First-principles data

NpPN (Cmcm, orthorhombic) by r2SCAN -> resistivity × MFP, worst axis 540 ×10⁻¹⁶ Ω m²
CaIr₆Si₄ (P-6m2, hexagonal) by r2SCAN -> resistivity × MFP, worst axis 22.7 ×10⁻¹⁶ Ω m²
Rh₄Ir₅ (I4/mmm, tetragonal) by r2SCAN -> resistivity × MFP, worst axis 5.04 ×10⁻¹⁶ Ω m²
Nb₂Cr₃Si (P6₃/mmc, hexagonal) by r2SCAN -> resistivity × MFP, worst axis 23.6 ×10⁻¹⁶ Ω m²
Mo₂Cr₃B₂ (C2/m, monoclinic) by r2SCAN -> resistivity × MFP, worst axis 16.7 ×10⁻¹⁶ Ω m²
ScTiSe3 (C2/m) by r2SCAN -> resistivity × MFP, worst axis 297 ×10⁻¹⁶ Ω m²
Zr₄InC₂ (R-3m, rhombohedral) by r2SCAN -> resistivity × MFP, worst axis 72.9 ×10⁻¹⁶ Ω m²
YMg₁₄Si (Amm2, orthorhombic) by r2SCAN -> resistivity × MFP, worst axis 26.2 ×10⁻¹⁶ Ω m²
BaAlSi (P63/mmc) by r2SCAN -> resistivity × MFP, worst axis 54.9 ×10⁻¹⁶ Ω m²
Y₆RuRh₅ (Cmmm, orthorhombic) by r2SCAN -> resistivity × MFP, worst axis 17.4 ×10⁻¹⁶ Ω m²
LuRuGe (Pnma, orthorhombic) by r2SCAN -> resistivity × MFP, worst axis 27.7 ×10⁻¹⁶ Ω m²
Ta₂WCr (P4/mmm, tetragonal) by r2SCAN -> resistivity × MFP, worst axis 14.4 ×10⁻¹⁶ Ω m²